Computed values

Zr4GeP (space group P4/mcc) was studied in r²SCAN, where its shear elastic modulus equals 95.9 GPa, its Young's modulus of elasticity equals 232 GPa, its Poisson's ratio (μ) equals 0.21, its volumetric mass density equals 6.74 g/cc, its bulk modulus equals 134 GPa and its universal elastic anisotropy index equals 0.10.
Within r²SCAN, Sr2CuTaO6 (space group C2/m) is found to have a shear elastic modulus of 54.2 GPa, a Young's modulus of elasticity of 141 GPa, a Poisson's ratio (μ) of 0.30, a volumetric mass density of 6.72 g/cc, a bulk modulus of 93.2 GPa and a universal elastic anisotropy index of 2.3.